monoclinic AsP [#12], sheet, 1 ML | r2SCAN+D3(BJ) | ionization energy: 6.03 eV
KYTe2 [R-3m], (10-10) surface, 7.7 Å film | HSE | ionization energy: 4.87 eV
(0001)-oriented hexagonal CsMo3S3 surface [#176], film thickness 4.4 Å | LDA | ionization energy: 4.00 eV
(010)-oriented monoclinic CuBSSe surface [#9], film thickness 7.2 Å | GGA-PBEsol | ionization energy: 5.11 eV
(100)-oriented monoclinic LiAuS2 surface [#12], film thickness 16.8 Å | GGA-PBEsol | ionization energy: 5.65 eV
(100)-oriented tetragonal Rb3Cd2Cl7 surface [#139], film thickness 7.8 Å | r²SCAN | ionization energy: 6.36 eV
HfZr3Se8 [R-3m], sheet, 1 layer | GAM | ionization energy: 5.45 eV
triclinic GaSe2 [#2], sheet, 4 ML | HISS | ionization energy: 5.56 eV